First-principles data

| formula | symmetry | theory | result |
|---|---|---|---|
| hexagonal SrGdSi4N7 | P63mc, no. 186 | hybrid DFT (HSE06) | computed min. direct gap 4.17 eV |
| Sr2FeSbO6 | P-1 | hybrid DFT (HSE06) | computed min. direct gap 3.56 eV; computed band gap including spin-orbit coupling 3.48 eV |
| monoclinic CmBrCl2 | Pm, no. 6 | hybrid DFT (HSE06) | computed min. direct gap 5.05 eV; computed band gap including spin-orbit coupling 4.72 eV |
| orthorhombic cesium copper mercury selenide CsCuHgSe2 | Cmme, no. 67 | hybrid DFT (HSE06) | computed min. direct gap 2.59 eV; computed band gap including spin-orbit coupling 2.10 eV; computed SOC-corrected minimum direct gap 2.56 eV |